At the r2SCAN+U level, NiMnP2O7 in C2, No. 5 (temperature: 300 K) shows a lattice thermal conductivity along the a axis within a single 100 nm grain of 1.5 W/(m·K), a lattice thermal conductivity along the b axis within a single 100 nm grain of 1.5 W/(m·K) and a single-grain lattice thermal conductivity κl (c axis, 100 nm grain) of 1.9 W/(m·K).